Relaxed structures from a DFT study of Mn on Ga's site next to a vacancy of N in GaN (P63mc)

They can include metastable forms and reference structures, such as a clean host or a free molecule. Learned potentials proposed many of the starting structures, and made any amorphous part.

A periodic cell (Ga77MnN77, charge +1, net moment 4 μB), relaxed in HSE06:
155
Lattice="11.1438 -2.7574 5.1846 -1.592 -8.2721 10.3692 6.3679 -5.5148 -10.3692" pbc="T T T"
N 7.963 -6.432 -8.409
Ga 6.368 -7.352 -7.782
N 6.371 -7.354 -5.825
N 9.555 -7.356 -5.806
N 12.741 -7.353 -5.828
N 4.779 -4.597 -5.825
Ga 6.363 -9.195 -5.194
Ga 4.782 -6.435 -5.185
Ga 7.948 -6.425 -5.221
Ga 11.161 -6.423 -5.223
N 6.36 -9.19 -3.245
N 9.552 -9.212 -3.228
N 12.744 -9.189 -3.243
N 15.922 -9.191 -3.231
N 4.779 -6.433 -3.229
N 7.954 -6.432 -3.227
N 11.152 -6.432 -3.229
N 3.183 -3.677 -3.231
N 6.369 -3.679 -3.229
Ga 9.553 -7.364 -2.833
Ga 4.769 -10.111 -2.595
Ga 7.932 -10.128 -2.594
Ga 11.172 -10.129 -2.593
Ga 14.334 -10.112 -2.591
Ga 6.356 -7.366 -2.603
Ga 12.751 -7.365 -2.603
Ga 15.924 -7.353 -2.598
Ga 4.777 -4.596 -2.592
Ga 7.961 -4.584 -2.601
N 7.894 -10.124 -0.676
N 11.212 -10.125 -0.675
N 6.364 -12.874 -0.639
N 4.755 -10.109 -0.642
N 14.348 -10.109 -0.639
N 3.182 -7.355 -0.641
N 6.369 -7.361 -0.645
N 12.736 -7.36 -0.644
N 4.777 -4.596 -0.637
N 7.968 -4.604 -0.642
N 11.134 -4.607 -0.642
N 3.186 -1.837 -0.636
Ga 14.329 -11.95 -0.005
Ga 4.775 -11.948 -0.005
Ga 7.955 -11.939 -0.009
Ga 11.15 -11.941 -0.008
Ga 6.354 -9.215 0.001
Mn 9.553 -9.182 -0.006
Ga 12.749 -9.214 0.003
Ga 4.752 -6.432 0.002
Ga 14.352 -6.43 0.004
Ga 3.183 -3.671 0.003
Ga 6.352 -3.659 0.002
Ga 1.595 -0.917 0.004
Ga 7.83 -6.37 0.059
Ga 11.273 -6.372 0.06
N 7.959 -11.939 1.95
N 11.143 -11.94 1.949
N 14.325 -11.948 1.949
N 9.552 -14.702 1.957
N 4.775 -11.947 1.951
N 3.179 -9.192 1.953
N 6.362 -9.192 1.953
N 9.551 -9.167 2.017
N 12.74 -9.19 1.955
N 1.592 -6.435 1.954
N 4.778 -6.436 1.95
N 7.961 -6.43 1.96
N 11.144 -6.43 1.962
N 3.186 -3.676 1.958
N 6.371 -3.677 1.951
N 9.553 -3.675 1.957
Ga 6.371 -12.859 2.583
Ga 9.552 -12.855 2.581
Ga 12.731 -12.862 2.587
Ga 4.771 -10.112 2.591
Ga 7.962 -10.101 2.595
Ga 11.14 -10.102 2.595
Ga 14.327 -10.115 2.588
Ga 3.181 -7.356 2.59
Ga 6.355 -7.368 2.603
Ga 9.552 -7.357 2.618
Ga 12.75 -7.366 2.606
Ga 1.59 -4.598 2.587
Ga 4.778 -4.598 2.588
Ga 7.963 -4.577 2.606
Ga 11.144 -4.577 2.61
Ga 3.186 -1.836 2.589
Ga 6.371 -1.832 2.585
N 14.327 -15.626 4.545
N 6.368 -12.863 4.545
N 9.551 -12.862 4.543
N 12.728 -12.868 4.543
N 1.589 -10.113 4.546
N 4.774 -10.109 4.546
N 3.184 -7.356 4.54
N 6.372 -7.354 4.546
N 1.589 -4.602 4.543
N 4.782 -4.601 4.542
N 7.962 -4.595 4.547
N 7.955 -10.11 4.554
N 11.147 -10.11 4.554
N 12.736 -7.351 4.551
N 9.552 -7.339 4.562
N 11.146 -4.595 4.552
Ga 12.741 -14.703 5.18
Ga 14.317 -11.952 5.183
Ga 4.777 -11.943 5.182
Ga 7.96 -11.943 5.18
Ga 11.145 -11.945 5.182
Ga 3.186 -9.19 5.184
Ga 6.367 -9.193 5.187
Ga 9.551 -9.189 5.178
Ga 12.733 -9.192 5.186
Ga 1.591 -6.442 5.178
Ga 4.776 -6.442 5.18
Ga 7.958 -6.431 5.194
Ga 11.145 -6.43 5.194
Ga 3.184 -3.701 5.153
Ga 6.371 -3.677 5.179
Ga 9.553 -3.674 5.188
N 12.735 -14.706 7.138
N 7.959 -11.952 7.14
N 11.14 -11.953 7.14
N 3.182 -9.194 7.138
N 6.367 -9.194 7.14
N 9.55 -9.192 7.135
N 1.591 -6.443 7.126
N 4.775 -6.443 7.127
N 7.957 -6.433 7.142
N 11.145 -6.433 7.144
Ga 9.551 -12.857 7.768
Ga 12.736 -12.868 7.774
Ga 1.593 -10.109 7.78
Ga 4.775 -10.107 7.774
Ga 7.96 -10.106 7.773
Ga 11.141 -10.109 7.769
Ga 0 -7.351 7.778
Ga 3.183 -7.353 7.774
Ga 6.367 -7.355 7.778
Ga 9.55 -7.354 7.774
N 4.777 -10.109 9.73
N 7.961 -10.12 9.729
N 11.139 -10.114 9.724
N 6.373 -7.361 9.729
N 9.551 -7.357 9.726
N 3.185 -7.347 9.728
Ga 7.961 -11.941 10.381
Ga 11.159 -11.935 10.372
Ga 3.183 -9.181 10.368
Ga 6.371 -9.19 10.368
Ga 9.551 -9.191 10.368
N 11.142 -11.952 12.321
N 6.369 -9.19 12.321
N 9.553 -9.192 12.321
Ga 7.96 -10.101 12.963

A periodic cell (Ga77MnN77, charge +1, net moment 4 μB), relaxed in HSE06:
155
Lattice="11.1438 -2.7574 5.1846 -1.592 -8.2721 10.3692 6.3679 -5.5148 -10.3692" pbc="T T T"
N 7.959 -6.439 -8.413
Ga 6.369 -7.356 -7.777
N 6.376 -7.352 -5.818
N 9.553 -7.353 -5.81
N 12.735 -7.353 -5.817
N 4.767 -4.593 -5.823
Ga 6.367 -9.19 -5.183
Ga 9.552 -9.182 -5.166
Ga 4.787 -6.43 -5.184
Ga 7.963 -6.431 -5.185
Ga 11.145 -6.433 -5.186
N 6.363 -9.187 -3.224
N 9.552 -9.167 -3.16
N 12.743 -9.189 -3.228
N 15.924 -9.192 -3.235
N 4.78 -6.43 -3.229
N 7.963 -6.427 -3.213
N 11.142 -6.427 -3.215
N 3.18 -3.673 -3.234
N 6.363 -3.671 -3.231
Ga 4.768 -10.112 -2.59
Ga 7.938 -10.106 -2.582
Ga 11.167 -10.106 -2.585
Ga 14.339 -10.113 -2.595
Ga 6.363 -7.35 -2.594
Ga 12.743 -7.352 -2.598
Ga 15.918 -7.354 -2.594
Ga 9.553 -7.313 -2.575
Ga 4.773 -4.591 -2.593
Ga 7.957 -4.576 -2.6
N 6.36 -12.875 -0.637
N 4.757 -10.11 -0.637
N 7.905 -10.108 -0.601
N 11.199 -10.108 -0.604
N 14.348 -10.11 -0.641
N 12.717 -7.351 -0.643
N 3.193 -7.35 -0.634
N 6.387 -7.35 -0.639
N 4.776 -4.592 -0.638
N 7.966 -4.594 -0.645
N 11.137 -4.596 -0.648
N 3.185 -1.836 -0.637
Ga 7.945 -11.97 0.013
Ga 11.158 -11.969 0.011
Ga 4.77 -11.95 0.002
Ga 14.334 -11.948 0
Mn 9.553 -9.285 -0.045
Ga 6.326 -9.183 0.014
Ga 12.778 -9.183 0.011
Ga 4.778 -6.422 0.006
Ga 7.975 -6.425 -0.025
Ga 11.129 -6.426 -0.028
Ga 14.325 -6.423 -0.001
Ga 3.182 -3.674 0.001
Ga 6.363 -3.673 0.003
Ga 1.588 -0.927 0
N 9.552 -9.219 1.876
N 7.971 -6.445 1.923
N 11.133 -6.445 1.92
N 9.552 -3.678 1.948
N 9.552 -14.71 1.958
N 7.955 -11.961 1.96
N 11.146 -11.96 1.958
N 4.773 -11.948 1.956
N 14.327 -11.947 1.954
N 3.18 -9.187 1.958
N 6.356 -9.19 1.959
N 12.748 -9.191 1.956
N 1.593 -6.429 1.953
N 4.779 -6.43 1.958
N 3.184 -3.677 1.958
N 6.369 -3.681 1.957
Ga 6.358 -12.875 2.596
Ga 9.551 -12.875 2.597
Ga 12.742 -12.874 2.596
Ga 4.764 -10.112 2.598
Ga 7.939 -10.125 2.576
Ga 11.165 -10.125 2.576
Ga 14.338 -10.112 2.598
Ga 6.365 -7.353 2.588
Ga 9.553 -7.359 2.567
Ga 12.739 -7.354 2.586
Ga 3.183 -7.349 2.595
Ga 1.594 -4.593 2.598
Ga 4.773 -4.592 2.601
Ga 7.964 -4.595 2.584
Ga 11.14 -4.596 2.583
Ga 3.183 -1.841 2.595
Ga 6.37 -1.84 2.595
N 14.326 -15.628 4.546
N 12.732 -12.867 4.548
N 1.589 -10.106 4.545
N 4.773 -10.107 4.549
N 7.964 -10.106 4.527
N 11.144 -10.107 4.528
N 9.553 -7.365 4.517
N 6.368 -7.348 4.541
N 12.735 -7.35 4.538
N 7.961 -4.602 4.537
N 11.142 -4.605 4.536
N 6.363 -12.867 4.552
N 9.55 -12.868 4.551
N 3.184 -7.347 4.553
N 1.598 -4.589 4.563
N 4.771 -4.588 4.564
Ga 12.737 -14.705 5.184
Ga 4.769 -11.945 5.184
Ga 7.957 -11.945 5.176
Ga 11.143 -11.946 5.179
Ga 14.317 -11.946 5.189
Ga 3.183 -9.186 5.187
Ga 6.368 -9.188 5.177
Ga 9.553 -9.195 5.179
Ga 12.738 -9.187 5.181
Ga 1.592 -6.431 5.191
Ga 4.776 -6.431 5.189
Ga 7.963 -6.438 5.177
Ga 11.143 -6.44 5.179
Ga 6.374 -3.678 5.183
Ga 9.553 -3.68 5.179
N 12.735 -14.703 7.139
N 7.958 -11.94 7.131
N 11.144 -11.942 7.134
N 3.181 -9.184 7.142
N 6.367 -9.188 7.132
N 9.553 -9.19 7.131
N 7.964 -6.435 7.131
N 11.144 -6.437 7.135
N 1.591 -6.424 7.153
N 4.776 -6.424 7.151
Ga 12.734 -12.863 7.775
Ga 9.552 -12.848 7.766
Ga 1.592 -10.107 7.779
Ga 4.775 -10.103 7.775
Ga 7.96 -10.102 7.772
Ga 11.146 -10.104 7.776
Ga -0.005 -7.355 7.779
Ga 6.374 -7.352 7.774
Ga 9.554 -7.353 7.776
Ga 3.184 -7.349 7.784
N 4.778 -10.109 9.731
N 7.963 -10.109 9.726
N 11.145 -10.109 9.732
N 6.377 -7.357 9.729
N 9.556 -7.352 9.73
N 3.184 -7.344 9.738
Ga 7.961 -11.939 10.367
Ga 11.147 -11.946 10.369
Ga 3.184 -9.192 10.372
Ga 6.372 -9.194 10.37
Ga 9.553 -9.189 10.37
N 11.141 -11.951 12.321
N 6.369 -9.195 12.324
N 9.551 -9.191 12.324
Ga 7.96 -10.111 12.962

A periodic cell (Ga77MnN77, net moment 5 μB), relaxed in HSE06:
155
Lattice="11.1438 -2.7574 5.1846 -1.592 -8.2721 10.3692 6.3679 -5.5148 -10.3692" pbc="T T T"
N 7.964 -6.422 -8.429
Ga 6.363 -7.346 -7.785
N 9.549 -7.354 -5.826
N 12.729 -7.352 -5.822
N 6.369 -7.349 -5.83
N 4.771 -4.599 -5.817
Ga 6.367 -9.187 -5.19
Ga 4.773 -6.434 -5.186
Ga 7.96 -6.437 -5.179
Ga 11.144 -6.434 -5.186
N 6.372 -9.187 -3.242
N 9.549 -9.194 -3.231
N 12.733 -9.193 -3.232
N 15.915 -9.194 -3.232
N 4.774 -6.437 -3.23
N 7.961 -6.436 -3.227
N 11.142 -6.435 -3.23
N 3.181 -3.676 -3.229
N 6.367 -3.679 -3.232
Ga 4.775 -10.091 -2.584
Ga 7.954 -10.104 -2.596
Ga 11.144 -10.111 -2.595
Ga 14.327 -10.11 -2.595
Ga 6.367 -7.352 -2.59
Ga 9.552 -7.354 -2.592
Ga 12.74 -7.353 -2.596
Ga 15.932 -7.349 -2.598
Ga 4.776 -4.598 -2.595
Ga 7.96 -4.595 -2.595
N 4.789 -10.056 -0.664
N 7.948 -10.129 -0.641
N 11.14 -10.113 -0.64
N 14.325 -10.112 -0.64
N 9.549 -7.36 -0.637
N 12.734 -7.355 -0.639
N 3.178 -7.346 -0.637
N 6.376 -7.339 -0.638
N 4.773 -4.59 -0.639
N 7.961 -4.591 -0.641
N 11.146 -4.598 -0.635
N 3.18 -1.825 -0.64
Mn 4.892 -12.015 -0.05
Ga 7.942 -11.966 -0.009
Ga 11.14 -11.947 0.001
Ga 14.322 -11.949 -0.003
Ga 3.199 -9.2 -0.006
Ga 6.355 -9.182 -0.002
Ga 9.549 -9.199 0.001
Ga 12.735 -9.193 -0.001
Ga 4.774 -6.434 -0.003
Ga 7.961 -6.429 0
Ga 11.143 -6.439 -0.001
Ga 14.327 -6.438 -0.002
Ga 3.18 -3.676 0.001
Ga 6.368 -3.677 -0.001
Ga 9.552 -3.677 -0.003
Ga 1.598 -0.895 -0.01
N 7.952 -11.958 1.941
N 14.321 -11.948 1.945
N 9.55 -3.683 1.945
N 9.553 -14.708 1.952
N 4.79 -11.959 2.009
N 11.14 -11.95 1.953
N 3.186 -9.193 1.955
N 6.368 -9.189 1.954
N 9.549 -9.195 1.953
N 12.733 -9.192 1.953
N 1.591 -6.433 1.956
N 4.775 -6.433 1.954
N 7.96 -6.435 1.954
N 11.143 -6.433 1.955
N 3.182 -3.674 1.953
N 6.368 -3.676 1.953
Ga 6.36 -12.863 2.618
Ga 9.552 -12.871 2.59
Ga 12.737 -12.87 2.593
Ga 4.778 -10.125 2.586
Ga 7.953 -10.11 2.586
Ga 11.143 -10.112 2.593
Ga 14.325 -10.113 2.595
Ga 3.185 -7.358 2.589
Ga 6.366 -7.354 2.591
Ga 9.549 -7.354 2.591
Ga 12.734 -7.354 2.592
Ga 1.592 -4.595 2.592
Ga 4.776 -4.596 2.591
Ga 7.959 -4.598 2.593
Ga 11.135 -4.595 2.589
Ga 3.187 -1.837 2.589
Ga 6.371 -1.839 2.596
N 14.288 -15.663 4.521
N 9.552 -12.866 4.544
N 12.739 -12.869 4.545
N 1.591 -10.111 4.549
N 7.961 -10.113 4.542
N 11.144 -10.11 4.547
N 3.181 -7.353 4.549
N 6.366 -7.357 4.547
N 9.556 -7.349 4.546
N 12.733 -7.348 4.547
N 1.591 -4.598 4.547
N 4.774 -4.597 4.545
N 7.953 -4.611 4.546
N 11.152 -4.575 4.544
N 6.378 -12.872 4.567
N 4.776 -10.108 4.552
Ga 12.752 -14.714 5.179
Ga 4.774 -11.95 5.177
Ga 11.15 -11.952 5.182
Ga 7.965 -11.948 5.192
Ga 3.186 -9.194 5.181
Ga 6.367 -9.195 5.183
Ga 9.553 -9.191 5.182
Ga 12.735 -9.191 5.185
Ga 1.59 -6.435 5.178
Ga 4.776 -6.435 5.181
Ga 7.956 -6.439 5.185
Ga 11.147 -6.427 5.186
Ga 3.184 -3.677 5.182
Ga 6.369 -3.676 5.181
Ga 9.536 -3.67 5.182
N 12.737 -14.708 7.139
N 7.964 -11.947 7.145
N 11.145 -11.95 7.139
N 3.184 -9.193 7.138
N 6.37 -9.193 7.139
N 9.553 -9.19 7.138
N 4.773 -6.435 7.138
N 7.958 -6.437 7.14
N 11.144 -6.43 7.139
N 1.587 -6.439 7.151
Ga 9.555 -12.87 7.777
Ga 12.741 -12.871 7.772
Ga 1.598 -10.114 7.774
Ga 4.778 -10.114 7.772
Ga 7.963 -10.108 7.779
Ga 11.144 -10.112 7.774
Ga 0.005 -7.357 7.771
Ga 3.188 -7.358 7.773
Ga 6.367 -7.355 7.774
Ga 9.551 -7.353 7.776
N 4.774 -10.11 9.727
N 7.963 -10.107 9.735
N 11.142 -10.111 9.734
N 3.169 -7.357 9.728
N 6.359 -7.353 9.727
N 9.55 -7.355 9.733
Ga 11.145 -11.95 10.364
Ga 3.188 -9.195 10.371
Ga 6.366 -9.191 10.367
Ga 9.553 -9.191 10.374
N 11.145 -11.945 12.336
N 6.364 -9.189 12.314
N 9.558 -9.195 12.347
Ga 7.944 -10.12 12.971
